gaseous ZnMe(OPh), name: methyl(phenoxo)zinc by ωB97M-V without VV10//ωB97X-D3(BJ) (remark: not checked against measurements) -> average static electronic dipole polarizability 16.7 Å³
T-phase (P42/nmc) ZrO₂ (110) film with 4 layers of metal ions and vacuum on both sides, bare slab constrained to its own symmetry, lateral cell dimensions optimized, areas based on the original cut, indices in the 3.6 × 3.6 × 5.2 Å basis by r2SCAN+rVV10 (remark: not checked against measurements; keeps its phase only while its symmetry is held; the k-mesh can miss a band edge) -> EA (bulk band edge, mean of both faces) 3.69 eV
the gas-phase reaction BiMe3 + H2O → BiMe2(OH) + CH4 by ωB97M-V//PBE0-D3(BJ) (remark: not checked against measurements; the barrier from the reactants' complex may be much higher) -> apparent enthalpy barrier of the single step at 298 K, relative to infinitely separated reactants 152.7 kJ/mol, ΔG^‡ at 298 K, 1 bar for one step, referenced to isolated reactants 195 kJ/mol, ΔG^‡ at 500 K, 1 bar for one step, referenced to isolated reactants 223 kJ/mol, ΔG^‡ at 700 K, 1 bar for one step, referenced to isolated reactants 251 kJ/mol
Si-terminated C54 TiSi2(011) with a flat, clean surface, cut with its top layer 1.04 Å above the next (Si) layer, primitive surface cell, with a the shortest axis and c the longest by r2SCAN meta-GGA (remark: not checked against measurements) -> interband reflection probability of electrons 0.42
α-quartz GeO₂ (P3₁21, #152), tin incorporated on the germanium sublattice by HSE06 hybrid DFT -> free-to-bound emission linewidth at room temperature (electron capture in charge state +1) 0.77 eV
gaseous SiBr, name: bromosilylidyne radical by CCSD(T)//ωB97X-D3(BJ) -> adiabatic IP 7.27 eV
reaction Co(CH3C(O)CHC(CH2)O)(acac)2* → Co(acac)2* + CH3C(O)CHC(CH2)O* on Co/Si-terminated CoSi(100), acac: acetylacetonate by harmonic transition-state theory on RPBE//rev-vdW-DF2 (remark: the barrier may be too low, as DFT didn't follow the whole path; the barrier may be far too high, as the path may not begin at the reactant's lowest pose) -> log10 k_fwd (s⁻¹) at 200 °C 11.5, log10 k_fwd (s⁻¹) at 300 °C 12.0, log10 k_fwd (s⁻¹) at 400 °C 12.4, log₁₀(k_−1/s⁻¹), reverse step, per site with θ = 1 for each reacting adsorbate, T = 300 °C 3.1
Ni(111) with adsorbed HCl and no other surface species or termination layer, molecular adsorption, coverage 1.20 nm⁻² by r2SCAN+rVV10 (remark: at best metastable, as a reacted form is lower in r2SCAN+rVV10) -> Q_Bader(adsorbate), net 0.02 e, Δφ upon adsorption -0.44 eV, adsorbate magnetic moment, Hirshfeld spin analysis, magnitude 0.02 μ_B